Computed values

A (001)-oriented film of YbPdZn (~8 Å thick, outermost Yb replaced by Y) was studied in HSE, where its density of states within about 0.2 eV of the Fermi energy equals 0.431 states/eV per atom. Within DFT-LDA, a (100)-oriented film of YMnPdSi₂ (~8 Å thick) is found to have a density of states within about 0.2 eV of the Fermi energy of 0.988 states/eV per atom, a near-E_F spin polarization of -27.31 % and a largest on-site spin moment of 3.000 Bohr magnetons. The (10-11) surface of Ba2Pt2Al (R-3m) (15.0 Å film) was studied in MS0 (remark: doubtful: the cells may differ in a second way, such as a distortion that only some of them made, so their differences needn't come from the stated change), where its density of states within about 0.2 eV of the Fermi energy equals 0.631 states/eV per atom. Within HSE, TaNbCo₂ (#11) is found to have a density of states within about 0.2 eV of the Fermi energy of 0.307 states/eV per atom. Within GGA-PBEsol, the MnFe(101̄0) surface (#164) (slab thickness = 8.5 Å) (remark: doubtful) is found to have a density of states within about 0.2 eV of the Fermi energy of 1.317 states/eV per atom, a near-E_F spin polarization of 4.86 % and a largest on-site spin moment of 1.954 Bohr magnetons. Within r2SCAN+rVV10, the MoRh₃Zn₂(110) surface (#123) (slab thickness = 6.0 Å) is found to have a density of states within about 0.2 eV of the Fermi energy of 0.795 states/eV per atom. The (100) surface of AgCuNiSn (Ama2) (8.7 Å film) was studied in r²SCAN, where its density of states within about 0.2 eV of the Fermi energy equals 0.439 states/eV per atom. Within GGA-PBEsol, the Ag₂SbTe₂Se(010) surface (#36) (slab thickness = 10.8 Å) is found to have a density of states within about 0.2 eV of the Fermi energy of 0.278 states/eV per atom. TaRu₅Si₄ (#123) was studied in vdW-DF-C09 (remark: doubtful), where its density of states within about 0.2 eV of the Fermi energy equals 0.333 states/eV per atom. HfCu₂Si₂ (#139) was studied in DFT-LDA, where its density of states within about 0.2 eV of the Fermi energy equals 0.255 states/eV per atom. the CaLa₂P(112̄0) surface (#166) (slab thickness = 4.0 Å) was studied in r²SCAN, where its density of states within about 0.2 eV of the Fermi energy equals 1.450 states/eV per atom. the Fe₃Ge(110) surface (#225) (slab thickness = 8.0 Å) was studied in BEEF-vdW, where its density of states within about 0.2 eV of the Fermi energy equals 0.942 states/eV per atom, its near-E_F spin polarization equals -35.90 % and its largest on-site spin moment equals 2.654 Bohr magnetons.